Simulation summary

- Ru2GaB (space group P21/m), Zn substituting for Ga, 1 in 8: DFT (r2SCAN) density of states within about 0.4 eV of the Fermi energy 0.380 states/eV per atom
- Mg2Co3Ga (space group #166): DFT (PBEsol) a-axis lattice constant 4.862 Å, lattice constant c 11.85 Å
- ScNiSi3 (space group Cmmm), neutral Sc interstitial, 50-atom cell, from the pure elements: DFT (r2SCAN) formation enthalpy 1.21 eV
- AlGeO3 (space group #162): DFT (LDA) theoretical energy band gap 3.42 eV
- CaZn3Ge2 (space group #12): DFT (PBEsol) Debye temperature (elastic) 223.4 K
- TaMn4Ru (space group F-43m), Ag substituting for Ru, 1 in 4: MS-PBEl (remark: doubtful: the average over energy may be far from the value at the Fermi level itself, and can even change the other way) density of states within about 0.4 eV of the Fermi energy 1.161 states/eV per atom
- PdNb2Se3S3 (space group #8): HSE06+D3(BJ) theoretical energy band gap 0.00 eV
- TiRuRhZn (space group P4mm), (110) surface, 4.3 Å film: DFT (PBEsol) theoretical energy band gap 0.00 eV
- HfSn4Se10 (space group P-3m1), I substituting for Se (site 3 of 5), 1 in 30: r2SCAN+D3(BJ) a-axis lattice constant 3.822 Å, lattice constant c 31.49 Å, average nearest-neighbor distance at the 3-coordinate dopant site 3.061 Å, relative variation of the volume per atom 1.708 %
- PdSe6I2 (space group #2), ultrathin sheet, 4 layers: r2SCAN+D3(BJ)-ATM E_vac − E_CBM 4.80 eV
- Sr2ScO3F(100) surface (space group #129), 6.0 Å film: SOGGA E_vac − E_CBM 1.46 eV
- Pt3CuAl6 (space group #156), neutral Cu_{Al} defect (site 5 of 6), 40-atom cell, from the pure elements: DFT (PBEsol) formation enthalpy 1.32 eV
- FrNiBr3 (space group #194): hybrid DFT (HSE06) theoretical widest band gap in the vicinity of the Fermi level 3.450 eV, theoretical E_gap (HOMO-LUMO) 3.450 eV, maximum atom-resolved spin moment 1.643 Bohr magnetons
- MgCd3Zn2O6 (space group R3), neutral O vacancy (site 4 of 4), 24-atom cell: r2SCAN+D4 theoretical widest band gap in the vicinity of the Fermi level 1.054 eV, theoretical E_gap (HOMO-LUMO) 1.054 eV
- RuRh2Pd(110) surface (space group #123), 7.6 Å film: hybrid DFT (HSE06) density of states within about 0.2 eV of the Fermi energy 0.787 states/eV per atom
- Y2FeAl4Ge2 (space group #139), neutral Ge_{Al} defect, 36-atom cell: DFT (r2SCAN) average displacement of first-nearest-neighbor atoms away from the defect site 0.008 Å, max. displacement of host atoms 0.062 Å